| Compound | Case | Method | Remark | X-ray absorption onset E_onset at the O K edge (0.25 Mb criterion) [eV] | Centre of gravity of the oxygen K-edge X-ray absorption spectrum over 528–548 eV [eV] | Oxygen K-edge absorption peak energy (1st of 2 peaks) [eV] | E_peak (O K-edge XAS, 2nd of 2 peaks) [eV] |
|---|---|---|---|---|---|---|---|
| InGaZnO4 in the amorphous state | mean spectrum of 8 random O atoms, defect-free, quenched sample 2, 1 eV broadening, energy scale calibrated to ZnO's measured peak | r²SCAN with a full core hole | such values missed their lab check; a learned potential made the glass | 531.83 | 538.34 | 533.5 | 537.6 |